Computed values

GdYbV2O8 (I-4m2, tetragonal) by r²SCAN => shortest V–O bond length 1.70 angstrom, shortest Yb–O bond length 2.29 angstrom, shortest Gd–O bond length 2.32 angstrom
Ag2PbInF8 (P-1, triclinic) by r²SCAN => shortest In–F bond length 2.10 angstrom, shortest Ag–F bond length 2.20 angstrom, shortest Pb–F bond length 2.48 angstrom
NdIrSi (P213, cubic) by r²SCAN => shortest Ir–Si bond length 2.32 angstrom, shortest Nd–Ir bond length 3.09 angstrom
Li3Ca2US6 (C2/m, monoclinic) by r²SCAN => shortest Li–S bond length 2.59 angstrom, shortest U–S bond length 2.62 angstrom, shortest Ca–S bond length 2.80 angstrom
C12H28BrN (I-4, tetragonal) by r2SCAN+rVV10 => shortest C–H bond length 1.09 angstrom, shortest C–N bond length 1.51 angstrom, shortest H–Br bond length 2.81 angstrom
La8CoRh2Pd (P2/m, monoclinic) by r²SCAN => shortest La–Co bond length 2.68 angstrom, shortest La–Rh bond length 2.80 angstrom, shortest La–Pd bond length 2.93 angstrom
KHo(SO4)2·H2O (P21/c, monoclinic) by r²SCAN => shortest H–O bond length 0.97 angstrom, shortest S–O bond length 1.46 angstrom, shortest Ho–O bond length 2.28 angstrom, shortest K–O bond length 2.69 angstrom
C18H20N2O4S2 (P-1, triclinic) by r2SCAN+rVV10 => shortest C–H bond length 1.08 angstrom, shortest C–N bond length 1.27 angstrom, nearest-neighbour C–C distance 1.38 angstrom, shortest O–S bond length 1.45 angstrom
CsIrCl6 (R-3m, rhombohedral) by r2SCAN+rVV10 => shortest Ir–Cl bond length 2.30 angstrom, shortest Cs–Cl bond length 3.73 angstrom
HfPtGa (P-62c, hexagonal) by r²SCAN => shortest Pt–Ga bond length 2.60 angstrom, shortest Hf–Pt bond length 2.78 angstrom
Ca4MgAg (P4/mmm, tetragonal) by r²SCAN => shortest Ca–Ag bond length 3.21 angstrom, shortest Ca–Mg bond length 3.43 angstrom
Cr2Zn2Al7 (C2/m) by r²SCAN => shortest Cr–Al bond length 2.49 angstrom, shortest Zn–Al bond length 2.55 angstrom